Computed values

crystal; system; method; remark; core-level Co 2p3/2 binding energy (from the Fermi level, calibrated to one measured line) [eV]
bare (0001)-oriented cobalt surface; "surface Co atom (bonded to 9 Co, and to 2 Si of the adsorbate; 0.1 Å above the adsorbate-free surface's top heavy atom) beside intact adsorbed Si2H6, areal coverage of 1.19 per square nanometer"; PBEsol ΔSCF on r2SCAN+rVV10 geometries; "its lab check passed, but had no case like this; partly dissociated, with a bond stretched by over 18%; its calibration, in a metal, may not carry over; at best metastable, as a reacted form is lower; about the mean of a spin-split line"; 778.37